Computed values

At the r²SCAN level, P substituting for O (4-fold site) in M-type LuTaO4 [C2/c] (6.25% P) shows a total spin moment m_s of the cell of 1 Bohr magnetons and a largest local magnetic moment (spin contribution) of 0.467 Bohr magnetons.
At the mBEEF level, Au_Pd (site 2 of 3) in Ca4Pd3Sb8 [#115] (sublattice concentration 1/6) shows a DOS within ~0.4 eV of E_F of 0.585 states/eV per atom.
At the r²SCAN level, Sn4SbAs2(101) [#121] (d_slab = 10.5 Å) shows a mean nearest-neighbor separation of 2.723 angstrom, a film thickness measured between the outermost atomic centers of 9.428 angstrom and a minimum interatomic distance of 2.648 angstrom.
According to GGA-PBEsol, TiNb2Mo4Al(10-10) [#166] (d_slab = 5.2 Å) has a work function Φ of 4.0 eV.
According to r²SCAN, neutral v_Mo (site 2 of 4) in TiMo7 [#10] (32-atom simulation cell) has a DOS within ~0.4 eV of E_F of 0.691 states/eV per atom.
According to PET-MAD-S 1.6 (machine-learned potential), IrZn8 [I4/mmm] has a bulk modulus K of 98 GPa.
At the HISS level, Ru6GaGe [#187] shows a V/N of 13 Å3/atom.
At the GGA-PBEsol level, TaW5Mo4(110) [#123] (d_slab = 6.7 Å) shows a work function Φ of 4.9 eV.
According to r²SCAN, Au_Zn in Zn2SbNi3O8 [#166] (sublattice concentration 1/4) (remark: not the ground state) has a unit-cell parameter a of 5.920 angstrom, a unit-cell edge length c of 15.09 angstrom, a mean dopant–neighbour distance over the 4 closest atoms of 2.167 angstrom and a relative variation of the volume per atom of 2.309 %.
At the GGA-PBEsol level, the (001) surface of RbReO4 [I41/a] (13.0 Å film) shows an EA of 3.3 eV.
According to GGA-PBEsol, Sr2Pt3Zn6(10-10) [#189] (d_slab = 13.3 Å) has a work function Φ of 3.4 eV.
At the SOGGA level, Pb_Ga in gallium orthoniobate [#12] (sublattice concentration 1/6) shows a total spin moment m_s of the cell of 1 Bohr magnetons and a largest local magnetic moment (spin contribution) of 0.267 Bohr magnetons.